{"formula": "beta-Si3N4", "sg": "P63/m, #176", "case": "As atom occupying a N lattice site, direction-averaged, off-center As_N⁰ on 6h", "xc": "r2SCAN + T-matrix and Boltzmann transport", "remark": "this method missed its lab check; may not be converged in the phonon mesh; this method makes the pure crystal's conductivity far too high; a defect's relative effect may be much too large", "concentration of defects at which the phonon thermal conductivity at 300 K falls by 10% [cm⁻³]": 3e+18, "concentration of defects at which the phonon thermal conductivity at 300 K falls by 50% [cm⁻³]": 4.4e+19}
{"formula": "wurtzite AlN", "sg": "P63mc", "case": "interstitial H, charge -1, no free-carrier scattering, averaged over directions", "xc": "r2SCAN + T-matrix and Boltzmann transport", "remark": "this method missed its lab check on dopants that give free carriers; the defect's scattering is probably a little low", "concentration of defects at which the phonon thermal conductivity at 300 K falls by 10% [cm⁻³]": 3.4e+19, "concentration of defects at which the phonon thermal conductivity at 300 K falls by 50% [cm⁻³]": 4.7e+20}
{"formula": "ZnO", "case": "C atom occupying a Zn lattice site, defect charge +2, with off-site relaxation of C, no phonon scattering by electrons or holes, mean over crystal directions", "xc": "HSE06 (partly with r2SCAN force constants) + T-matrix and Boltzmann transport", "remark": "the same calculation in r2SCAN missed its lab check on dopants that give free carriers; the defect's scattering is probably a little low; rough, as an atom is too loosely held to be harmonic", "concentration of defects at which the phonon thermal conductivity at 300 K falls by 10% [cm⁻³]": 1.6e+18, "concentration of defects at which the phonon thermal conductivity at 300 K falls by 50% [cm⁻³]": 3e+19}
{"formula": "zinc-blende InP", "sg": "F-43m", "case": "B on In's site, neutral", "xc": "HSE06 (partly with r2SCAN force constants) + T-matrix and Boltzmann transport", "remark": "the same calculation in r2SCAN missed its lab check", "concentration of defects at which the phonon thermal conductivity at 300 K falls by 10% [cm⁻³]": 4.3e+18, "concentration of defects at which the phonon thermal conductivity at 300 K falls by 50% [cm⁻³]": 5.8e+19}
{"formula": "zinc-blende BP", "sg": "F-43m", "case": "interstitial Al, charge +3, no free-carrier scattering", "xc": "HSE06 (partly with r2SCAN force constants) + T-matrix and Boltzmann transport", "remark": "the same calculation in r2SCAN missed its lab check on dopants that give free carriers; from a small supercell, whose images affect the defect strongly", "concentration of defects at which the phonon thermal conductivity at 300 K falls by 10% [cm⁻³]": 5.9e+18, "concentration of defects at which the phonon thermal conductivity at 300 K falls by 50% [cm⁻³]": 9.2e+19}
{"formula": "C", "sg": "Fd-3m", "case": "interstitial Fe, charge -1, 1 unpaired electron, no free-carrier scattering", "xc": "r2SCAN + T-matrix and Boltzmann transport", "remark": "this method missed its lab check on dopants that give free carriers; leaves out scattering by the defect's spin or reorientation; rough, as its spin state depends on the k-points", "concentration of defects at which the phonon thermal conductivity at 300 K falls by 10% [cm⁻³]": 7.1e+17, "concentration of defects at which the phonon thermal conductivity at 300 K falls by 50% [cm⁻³]": 7.8e+18}
{"formula": "4H-SiC", "sg": "P63mc, #186", "case": "Sc atom occupying a Si lattice site, defects of charge -1 on quasi-cubic Si sites of the 4H lattice, mean over crystal directions, ignoring scattering by free carriers", "xc": "HSE06 (partly with r2SCAN force constants) + T-matrix and Boltzmann transport", "remark": "the same calculation in r2SCAN missed its lab check on dopants that give free carriers; the defect's scattering is probably a little low; from a small supercell, whose images affect the defect strongly", "concentration of defects at which the phonon thermal conductivity at 300 K falls by 10% [cm⁻³]": 3.5e+18, "concentration of defects at which the phonon thermal conductivity at 300 K falls by 50% [cm⁻³]": 8.3e+19}
{"formula": "cassiterite (SnO2)", "case": "Al atom occupying a Sn lattice site, -1 charge state, excluding phonon scattering by free carriers, isotropic average", "xc": "r2SCAN + T-matrix and Boltzmann transport", "remark": "this method missed its lab check on dopants that give free carriers; the defect's scattering is probably a little low", "concentration of defects at which the phonon thermal conductivity at 300 K falls by 10% [cm⁻³]": 4.7e+19, "concentration of defects at which the phonon thermal conductivity at 300 K falls by 50% [cm⁻³]": 6.8e+20}